DFT (PBEsol) gives CaRuNiGa₂(100) [I4̄m2] (6.2 Å film) a density of states within about 0.2 eV of the Fermi level of 0.606 states/eV per atom.